First-principles data

Formula  Symmetry  Case  Theory  Remark  Result
gas-phase reaction TaO(NEtMe)3 → TaO(NEtMe)2 + NEtMe  -  -  PBE0-D3(BJ)  -  Ta-N distance to the leaving ligand in the reactant 1.987 Å; total Wiberg-Mayer bond order to the leaving ligand 0.95; relaxed force constant of the bond that breaks 349 N/m; Bader charge on the leaving ligand in the reactant -0.53 e; electronic dissociation energy to unrelaxed fragments 410 kJ/mol
TiN(111) with a complete O monolayer at the would-be N positions and 1/3 ML of H bound to O  -  surface Ti atom (bonded to 3 O, and to N of the adsorbate; 0.6 Å above the adsorbate-free surface's top heavy atom) beside intact adsorbed NH2, at a coverage of 1.08/nm²  r²SCAN ΔSCF on r²SCAN+rVV10 geometries  its lab check passed, but had no case like this; an idealized termination; at best metastable, as a reacted form is lower; a bond of the surface opens  core-level Ti 2p3/2 binding-energy shift (relative to the substrate's own line) 1.15 eV; initial-state part of the Ti 2p3/2 shift (relative to the substrate's own line) 1.25 eV; final-state (screening) part of the Ti 2p3/2 shift (relative to the substrate's own line) -0.10 eV
Rh  Fm-3m, No. 225  O–O interstitial–interstitial complex, pair at 3.21 Å in a cell of 108 lattice sites, no bridging host atoms, 4 Rh in the first shell of each O  PBEsol on rescaled r²SCAN geometries  not checked against measurements; the interaction reaches far, so further shells and periodic images may matter  binding energy (positive if they attract) 0.294 eV
a 2-atom Al cluster on bare monoclinic HfO2(-111)  -  lowest form found, unreacted with the surface  r²SCAN+rVV10  this method missed its lab check  energy per atom relative to the bulk metal 1.21 eV; binding energy per atom against free atoms (positive if bound) 2.53 eV
conversion of the ring species cyclo[CH2CH2CH2CH2CH2CH2]* to cyclo[CH2CH2CH2CH2CH2CH]* with release of H* onto Ru(10-15)  -  -  optB88-vdW//rev-vdW-DF2  not checked against measurements  reaction energy (each species adsorbed separately) -0.22 eV
gas-phase reaction CH2CHCHCH2 → CH2CHCHCH + H  -  -  r²SCAN+rVV10//PBE0-D3(BJ)  not checked against measurements  reaction enthalpy at 298 K 446.2 kJ/mol
V8O  P42/mnm, No. 136  -  RPBE//rev-vdW-DF2  not checked against measurements; open d shells are described poorly without a U  harmonic free energy of formation at 200 °C (from solid V and O2 gas at 1 bar) -0.358 eV/atom; harmonic free energy of formation at 300 °C (from solid V and O2 gas at 1 bar) -0.341 eV/atom; harmonic free energy of formation at 400 °C (from solid V and O2 gas at 1 bar) -0.325 eV/atom
4H-SiC  P63mc  interstitial N next to interstitial O, 4H polytype, charge 0, spin 1/2, about Cs symmetry, nucleus: O with 1 C at 1.36 Å and 3 Si at 1.81 to 2.10 Å, part of the defect, 2.11 Å from the atom with the most spin  DD-PBE0 on HSE06 geometries  this charge is never the stable one  isotropic ¹⁷O hyperfine coupling a -5.33 MHz; axial ¹⁷O hyperfine coupling b (A∥ = a + 2b) -15.4 MHz; quadrupole coupling eQVzz/h of ¹⁷O -7.59 MHz; net spin on the atom (in its Voronoi cell) 0.080 electrons
amorphous Ga2O3  -  Ga atom (bonded to 5 O at 1.81 to 2.30 Å) (the lower in coupling of 2 such), defect-free, quenched sample 1  LAK on r²SCAN geometries  such values missed their lab check; a learned potential made the glass  quadrupole coupling C_Q of ⁷¹Ga -24.1 MHz
beta-Si3N4  -  N_i defect, overall spin moment 1 μB when the defect charge is -2, 0 μB when it is -3, metastable arrangement when it is -2  HISS  one charge is never the lowest (negative U); an unsure charge correction; such values missed their lab check  vertical emission energy if radiative (electron capture at charge -2) 2.98 eV; vertical photoionization energy (electron release from charge -3) 5.05 eV; vertical emission energy if radiative (hole capture at charge -3) 1.58 eV; vertical photoionization energy (hole release from charge -2) 3.64 eV
InGaZnO4  P2/m  interstitial O, with its cations ordered, in its lowest form at each charge  DFT-r2SCAN  one charge would lose its carrier to a band; not checked against measurements  transition level above valence band (+1/0) -0.14 eV; pressure coefficient of the transition level's height above the valence band (+1/0) -20 meV/GPa; pressure coefficient of the transition level's depth below the conduction band (+1/0) 40 meV/GPa
YAu2Si2  I4/mmm, No. 139  r²SCAN geometry  r²SCAN + Boltzmann transport with a constant mean free path  this method missed its lab check  apparent carrier density from the size of the mean Hall coefficient at 295 K 1.76 ×10²² cm⁻³; Hall mobility at 295 K per nm of mean free path 2.06 cm²/(V s)
the gas-phase ligand exchange SiBr4 + AlH(CH3)2 → SiHBr3 + Al(CH3)2Br  -  -  ωB97X-D3(BJ)  -  transition-state entropy at 298 K and 1 bar (relative to the separated reactants, singlet path, step 1 of 2) -170.8 J/(mol K); zero-point contribution to the transition-state enthalpy (relative to the separated reactants, singlet path, step 1 of 2) 6.1 kJ/mol
Si2N2O  Cmc21  C on N's site next to P on Si's site, charge 0, atom: P with 1 O at 1.60 Å, 1 C at 1.65 Å and 2 N at 1.67 to 1.68 Å, part of the defect  DFT-r2SCAN  -  Bader charge of P (ground state) 3.34 e
SiO2 (amorphous, 4.1 surface OH per nm²)  -  F atom (in CF2; bonded to C; one of 2 alike) of reacted CF2 (inserted into a surface Si-O bond), at a coverage of 0.69/nm²  PBEsol ΔSCF on r²SCAN+rVV10 geometries  not checked against measurements; one small patch, and a learned potential made the glass; the surface is metastable, as it has a lower form; other products may be lower  core-level F 1s binding-energy shift (relative to F bonded to C in gaseous CF2) -3.23 eV
gaseous CuO2  -  name: copper dioxide  r²SCAN-D4//ωB97X-D3(BJ)  not checked against measurements; the double hybrid and the other functionals disagree; a ground state's spin is unsure  vertical ionization energy 11.05 eV; vertical electron affinity 3.49 eV; adiabatic electron affinity 3.48 eV